{"formula": "C2HCuN4O2", "sg": "P2_12_12_1, No. 19", "xc": "r2SCAN + spin-orbit coupling", "spin-splitting energy ΔE (VB) [meV]": 32, "spin splitting of the conduction band [meV]": 10}
{"formula": "C20H17ClN2O4", "sg": "P1", "xc": "r2SCAN + spin-orbit coupling", "SOC-corrected r2SCAN band gap [eV]": 3.44}
{"formula": "W2Cr3Si", "sg": "R-3m, No. 166", "xc": "DFT-r2SCAN", "Re ε_r at 633 nm wavelength": 3.9, "imaginary part of the dielectric function at 633 nm": 27}
{"formula": "CsCuFe2Br8", "sg": "C2/m, No. 12", "xc": "r2SCAN+U+rVV10", "average volume per atom [Å3/atom]": 32.1}
{"formula": "AlW2MoO8", "sg": "P2/c, No. 13", "xc": "r2SCAN+U", "maximum local spin magnetic moment μ_spin within a sphere [μ_B]": 1.67, "energy change from the most favourable altermagnetic order to the most favourable competing order [meV per magnetic atom]": -29}
{"formula": "Rb3WH7", "sg": "Fmm2, No. 42", "xc": "DFT-r2SCAN", "spacing between the uppermost valence band and the next one of like spin [eV]": 0.00}
{"formula": "MgPt4Zn8", "sg": "I4/mmm, No. 139", "xc": "DFT-r2SCAN", "electron occupation of the 5d subshell per platinum atom": 9.3, "platinum 5d band centre (filled states only, Fermi level at zero) [eV]": -3.86, "electron occupation of the 3d subshell per zinc atom": 10, "zinc 3d band centre (filled states only, Fermi level at zero) [eV]": -7.68}
{"formula": "Sb2Te3", "sg": "C2/m, No. 12", "experiment": "Sb2Te3 (phase not stated): band gap = 0.3 eV (approximate value, p-type)", "xc": "GW (G₀W₀@r2SCAN)", "theoretical minimum direct band gap [eV]": 0.62, "quasiparticle renormalization factor Z at the VBM": 0.74, "Z_CBM": 0.76, "theoretical E_g^SOC [eV]": 0.43, "theoretical lowest direct energy gap with spin–orbit effects [eV]": 0.50}